We ran optB88-vdW//rev-vdW-DF2 on *CH₃CHCHC → *CH₃CCHC + *H on the Ni/Si-terminated NiSi(111) facet (remark: not checked against measurements) and found that its reaction energy at infinite separation of the adsorbed species is -0.46 eV.
We ran r²SCAN+rVV10//rev-vdW-DF2 on the reaction Hacac* → acac* + H* on Rh(211) (Hacac: acetylacetone (enol), acac: acetylacetonate) (remark: not checked against measurements; the slab's lower magnetic state isn't used) and found that its reaction energy at infinite separation of the adsorbed species is -0.34 eV.
When the reaction ScCpCl* → Sc(Cp)* + Cl* on Al/Sc-terminated Al3Sc(111) is calculated with optB88-vdW//rev-vdW-DF2 (remark: this method puts whole depositions too far uphill), the reaction energy at infinite separation of the adsorbed species is 0.76 eV.
We ran optB88-vdW//r²SCAN+rVV10 on the reaction [C4H10O3P]* + HfI4 → I* + [C4H10O3P]HfI3* at a full inhibitor layer of butylphosphonic acid (bound by BuPO3H2 → PC4H10O3* + ½ H2; 5.7 per nm²), less one molecule per cell, on clean Ru(0001) (slab cell with a surface area of 1.57 nm²) (remark: not checked against measurements; a chelated product may be lower; the reference layer relaxed to a lower form) and found that its ΔE, separated reactants → adsorbed products is -1.79 eV.
We ran optB88-vdW//rev-vdW-DF2 on the I-transfer step from adsorbed Al(CH₃)₃I to the Mo(110) surface, Al(CH₃)₃I* → Al(CH₃)₃* + I* (remark: this method puts whole depositions too far uphill; an adsorbate has partly split; a pose with a barely broken bond is lower) and found that its reaction energy at infinite separation of the adsorbed species is -1.11 eV.
When the reaction Ta((CH3)3CN)(N(CH3)2)3* + H* → Ta((CH3)3CN)(N(CH3)2)2* + HN(CH3)2* on N-terminated ε-TaN(10-11) is calculated with RPBE//rev-vdW-DF2 (remark: this method puts whole depositions too far uphill), the reaction energy at infinite separation of the adsorbed species is -1.11 eV.
When the reaction O-H* + Mo(MeCp)(CO)2(NO) → O-Mo(CO)2(NO)* + MeCpH (Mo(MeCp)(CO)2(NO) = dicarbonyl(methylcyclopentadienyl)(nitrosyl)molybdenum) on methylated a-SiO₂ (SiOCH model) with 2.8 Si-CH₃ and 1.4 OH per nm² (slab cell with a surface area of 1.45 nm²) is calculated with HSE06-D3(BJ)//r²SCAN+rVV10 (remark: not checked against measurements; one patch of a glass that a learned potential made; the slab may have a lower form), the ΔE, separated reactants → adsorbed products is -0.05 eV, the overall energy change of reaction from isolated reactants to isolated products is 1.05 eV, the energy of the separated products relative to the separated reactants, with surface annealing is 0.84 eV and the by-product desorption energy is 1.10 eV.
We ran r²SCAN+rVV10//rev-vdW-DF2 on the H-transfer step from adsorbed CH₃C(O)N to the Cu(111) surface, CH₃C(O)N* → CH₂C(O)N* + H* (remark: not checked against measurements) and found that its reaction energy at infinite separation of the adsorbed species is 1.08 eV.
When the reaction Mo(cht)(CO)3 → C10H7MoO3* + H* (by C-H scission; Mo(cht)(CO)3 = tricarbonyl(cycloheptatriene)molybdenum) at a full inhibitor layer of bis(dimethylamino)dimethylsilane (bound by SiMe2(NMe2)2 → SiC4H12N* + C2H6N*; 1.3 per nm²) on bare W(110) (1.48 nm² cell) is calculated with rev-vdW-DF2//r²SCAN+rVV10 (remark: not checked against measurements; the inhibitors move aside, over an unknown barrier), the ΔE, separated reactants → adsorbed products is -0.41 eV.
We ran HSE06-D3(BJ)//r²SCAN+rVV10 on the reaction O-H* + HfCp(OMe)3 → O-Hf(C5H5)(OMe)2* + MeOH (HfCp(OMe)3 = (cyclopentadienyl)trimethoxohafnium) on β-Si3N4(0001) with 6.0 OH and 6.0 NH per nm² (1.50 nm² cell) (remark: not checked against measurements; the slab has a lower form) and found that its ΔE, separated reactants → adsorbed products is -1.63 eV, its overall energy change of reaction from isolated reactants to isolated products is -1.08 eV and its by-product desorption energy is 0.55 eV.
We ran rev-vdW-DF2 on the reaction Rh(C2H4)2(Cp)* + H* → Rh(C2H4)2* + CpH* on Si-terminated MnP-type RhSi(011) (axes b < a < c) (remark: this method puts whole depositions too far uphill) and found that its reaction energy at infinite separation of the adsorbed species is -2.18 eV.
We ran r²SCAN+rVV10//rev-vdW-DF2 on the decomposition of adsorbed AlF to Al and F adatoms over aluminum-terminated Al₃Ta(110) (remark: this method puts whole depositions too far uphill) and found that its reaction energy at infinite separation of the adsorbed species is -0.21 eV.
When the reaction SiH* → H* + Si* on Sc/Si-terminated ScSi(010) (axes c < a < b) is calculated with RPBE//rev-vdW-DF2 (remark: not checked against measurements; the program warned about an electronic state), the reaction energy at infinite separation of the adsorbed species is -0.25 eV.
When splitting of chemisorbed SiF₂N(CH₃)₂ into adsorbed SiFN(CH₃)₂ and a fluorine adatom on Si-terminated MoSi₂(112) with the tetragonal structure is calculated with RPBE//rev-vdW-DF2 (remark: not checked against measurements; the surface itself rearranges), the reaction energy at infinite separation of the adsorbed species is 0.13 eV.
When *SiH₂F₂ → *SiHF₂ + *H on the Co/Si-terminated CoSi(100) facet is calculated with optB88-vdW//rev-vdW-DF2 (remark: not checked against measurements), the reaction energy at infinite separation of the adsorbed species is -0.07 eV.
We ran r²SCAN+rVV10//rev-vdW-DF2 on the reaction B2* → 2 B* on Al/Ni-terminated NiAl(110) (remark: not checked against measurements; the surface itself rearranges) and found that its reaction energy at infinite separation of the adsorbed species is -0.11 eV.
We ran rev-vdW-DF2//r²SCAN+rVV10 on the reaction Ge2H6(g) → GeH3* + GeH3* (dissociative adsorption; GeH3 goes to the Ge atom and GeH3 to the Si atom) at two neighbouring rebonded atoms at a step's foot (bare Si and bare Ge) on 2×1-reconstructed Si(001) with rebonded SB steps, otherwise H-terminated (lateral cell area of 4.73 nm²) (remark: not checked against measurements; other bonds change too; the product isn't quite the equation's) and found that its E(product) − E(separated reactants) is -1.28 eV.
We ran ωB97M-V//r²SCAN+rVV10 on the reaction Si-H* + Ru(PhEt)(Et-chd) → Si-Ru(Et-chd)(PhEt·H)* (Ru(PhEt)(Et-chd) = (1-ethyl-1,4-cyclohexadiene)(ethylbenzene)ruthenium) on H-terminated Si(100)-(2×1), one H per surface dimer atom (slab cell with a surface area of 1.18 nm²) (remark: not checked against measurements; the path runs on past a lower product) and found that its ΔE, separated reactants → adsorbed products is 0.01 eV.
We ran RPBE//rev-vdW-DF2 on SiF* → F* + Si* on the Si-terminated (110) surface of Mo₅Si₃ (remark: not checked against measurements) and found that its reaction energy at infinite separation of the adsorbed species is 0.45 eV.
When the reaction CH3C(O)CHCCHC* + O* → CH2C(O)CHCCHC* + OH* on Ir(111) is calculated with r²SCAN+rVV10//rev-vdW-DF2 (remark: not checked against measurements), the reaction energy at infinite separation of the adsorbed species is -0.01 eV.
We ran optB88-vdW//r²SCAN+rVV10 on the reaction O-H* + Hf(NEtMe)4 → O-Hf(NEtMe)3* + HNEtMe (Hf(NEtMe)4 = tetrakis(ethylmethylamido)hafnium) at a full inhibitor layer of acetic acid (bound by AcOH + OH* → C2H3O2* + H2O; 6.7 per nm²), less one molecule per cell, on a-HfO₂ slab with 6.7 surface OH per nm² (slab cell with a surface area of 1.19 nm²) (remark: not checked against measurements; a surface atom is drawn up, over an unknown barrier; one patch of a glass that a learned potential made; the separated products may be too high) and found that its overall energy change of reaction from isolated reactants to isolated products is -1.11 eV.
When the reaction O-H* + Zr(NMe2)4 → O-Zr(NMe2)3* + HNMe2 (Zr(NMe2)4 = tetrakis(dimethylamido)zirconium) on TiN(111) with a full monolayer of O at the next-layer N lattice sites and 1/3 ML H bonded to O (slab cell with a surface area of 0.93 nm²) is calculated with rev-vdW-DF2//r²SCAN+rVV10 (remark: not checked against measurements), the overall energy change of reaction from isolated reactants to isolated products is -1.72 eV.
We ran rev-vdW-DF2//r²SCAN+rVV10 on the reaction BH3(g) → BH2* + H* (dissociative adsorption; BH2 goes to the Ge rest atom and H to the Ge adatom) at an adatom and the nearest rest atom (bare Ge and bare Ge) on clean Ge(111)-(2×2) with adatoms (lateral cell area of 1.66 nm²) (remark: not checked against measurements; other bonds change too) and found that its E(product) − E(separated reactants) is -0.34 eV.
When the reaction Si-C + H2 → Si-H + H-C of one molecule with one Si-C bond in amorphous SiBCN with 8 at.% H (Si₂₈B₂₄N₅₄C₈H₁₀ model) (avg. over 3 typical bond sites) is calculated with r²SCAN+rVV10 (remark: this method missed its lab check on reaction energies; the glass is a bond-switching model; this glass's gap and easiest reactions may be those of defects; many such bonds gave no path), the reaction energy ΔE referenced to the isolated molecule and the bare glass, negative if favorable is 0.91 eV.